WV4 (#166); r2SCAN; mean imaginary part of the interband dielectric function from 800 to 2500 nm: 32
In2CuAgTe4 (#82); r2SCAN+rVV10; electron band mass: 0.07 m₀
AlPtCaSr (#160); r2SCAN+rVV10; Fermi-level density of states: 0.72 per eV per atom
InZnFe6N2 (#166); r2SCAN; modulus of the indium nuclear quadrupole coupling e²Qq/h: 26.8 MHz; highest-frequency In NQR line: 4.47 MHz; electric field gradient V_zz at N: 0.94 ×10²¹ V/m²; η of the EFG at N: 0.00; modulus of the nitrogen nuclear quadrupole coupling e²Qq/h: 0.462 MHz; highest-frequency N NQR line: 0.347 MHz
CsV2Br8 (P-1); r2SCAN+U+rVV10; Fermi-level density of states: 0.40 per eV per atom
Ag2CuZr (#25); r2SCAN; Zr 4d orbital occupancy per atom: 3.2; normalized first moment of the occupied Zr 4d projected density of states about E_F: -1.85 eV; Cu 3d orbital occupancy per atom: 9.7; normalized first moment of the occupied Cu 3d projected density of states about E_F: -3.10 eV; Ag 4d orbital occupancy per atom: 9.8; normalized first moment of the occupied Ag 4d projected density of states about E_F: -5.07 eV
InZn2AgSr (#44); r2SCAN; In 5p orbital occupancy per atom: 3.2; normalized first moment of the occupied In 5p projected density of states about E_F: -2.41 eV
Na6ZrO5 (I4mm); r2SCAN shifted to the HSE06 gap; n_∞: 1.70; optical permittivity ε_opt: 2.90; index of refraction at 589 nm: 1.73; optical birefringence (λ → ∞): 0.008; optical anisotropy Δn (589 nm): 0.011; Abbe number: 32